First-principles data

| compound | case | method | remark | result |
|---|---|---|---|---|
| β-Si3N4(0001) with 6.0 NH2 and 6.0 NH per nm² | band of the Si-N stretch of NH2 bonded to Hf and Si (3 modes per cell) at the reacting site before the step N-H* + N-Hf(NH2)3* → (N)2Hf(NH2)2* + NH3 (earlier: HfCl4 binds at N-H and loses Cl as HCl, then NH3 replaces the grafted group's Cl with NH2, releasing HCl (three times)), 1.5 nm² cell | r²SCAN+rVV10 | not checked against measurements | integrated IR absorption intensity per cell, polarised along the surface normal 17 km/mol |
| a-In–Ga–Zn–O with cation ratio In:Ga:Zn = 1:3:6 | Ga atom (bonded to 4 O and 1 H; to 4 O without the defect; 1.96 Å from the defect) at interstitial H (charge -1; as H on metal; nearest metals Ga at 1.6 Å, Ga at 2.0 Å, Ga at 2.9 Å, In at 3.0 Å and Zn at 3.3 Å) | LAK on r²SCAN geometries | such values missed their lab check; a learned potential made the glass; usually not the lowest form at this charge | quadrupole interaction constant C_Q of the ⁷¹Ga nucleus -15.4 MHz |